[PW91] tetragonal AuSb3 (space group I4/mmm, No. 139): average DOS within approximately ±0.2 eV of the Fermi level = 0.593 states/eV per atom, mean Fermi velocity ⟨v_F⟩ = 9.401 10⁵ m/s
[rev-vdW-DF2] monoclinic Sn7GeO8 (space group Cm, No. 8): formation energy per atom = -1.31 eV per atom
[r²SCAN] MoReS3Se (space group P3m1), +1.5% biaxial strain in the (0001) plane: average DOS within approximately ±0.2 eV of the Fermi level = 0.475 states/eV per atom
[TPSS] cubic TiV2 (space group Fd-3m, No. 227): average DOS within approximately ±0.2 eV of the Fermi level = 2.641 states/eV per atom
[optB88-vdW] trigonal Ge3Br2I4 (space group P-3m1, No. 164), -1% isotropic strain within the (0001) plane: atomic volume = 34.8 Å³/atom
[GGA-PBEsol] Ti3VO8 (space group Cmmm), +2.4% biaxial strain in the (001) plane, other dimensions held (remark: doubtful): average DOS within approximately ±0.4 eV of the Fermi level = 0.293 states/eV per atom, spin polarisation of the electronic states near the Fermi level = 84.76 %, E(ε) − E(0) = 15.42 meV/atom
[GGA-PBE] orthorhombic Hf3TiS8 (space group Pmm2, No. 25): density ρ = 4.383 g cm⁻³, ⟨d_NN⟩ = 2.433 Å, lattice parameter a = 3.601 Å, unit cell dimension b = 9.954 Å, unit cell dimension c = 8.877 Å, ⟨d⟩ from the S site to its 2 NNs = 2.471 Å
[rigid-ion Morse (force field)] rutile GeO2 (space group P42/mnm), at 3 GPa: lowest zone-centre optic mode frequency (negative when imaginary) = 221.3 cm⁻¹
[revPBE] tetragonal In3PSb2 (space group I4/mmm, No. 139), [100] axis strained uniaxially by +0.8%: average DOS within approximately ±0.2 eV of the Fermi level = 0.589 states/eV per atom
[SevenNet-l3i5 (machine-learned potential)] CoCu (space group P-6m2): C44 = 53.61 GPa, VRH Poisson's ratio = 0.347, aggregate compressional wave velocity V_P = 5.697 km s⁻¹, speed of sound (shear waves, polycrystal) = 2.755 km s⁻¹, elastic-constant Debye temperature T_D = 409.2 K
[PBE+U] orthorhombic CdCrAlO4 (space group Imma, No. 74): highest spin magnetic moment among all atomic sites = 2.980 μ_B
[GW (G0W0 from PBE)] t-ZrO2, -1.5% isotropic strain within the (001) plane: calculated lowest direct bandgap = 5.795 eV [experiment: ZrO2 (tetragonal, P42/nmc): smallest direct gap 5.87 eV (film, nanostructure, 5 nm layers in Al2O3 nanolaminate, Al2O3 absorption subtracted, optical transmission and reflection)]